Calculations on the etch step (*O)2SiCl2 + Cl2(g) → (*O)SiCl3 + *OCl (Cl2 breaking the Si-O back bond; once the site has reacted with 1 HCl) on (101) surface of α-cristobalite SiO₂ with 4.9 chlorine atoms per square nanometer (1.63 nm² surface cell) with HSE06-D3(BJ)//r2SCAN+rVV10 with a CCSD(T) cluster correction (remark: not checked against measurements) yield an adsorption energy ΔE_ads of the unreacted species (more negative = more strongly bound) of -0.27 eV and a ΔE_rxn from isolated reactants to product of 1.37 eV.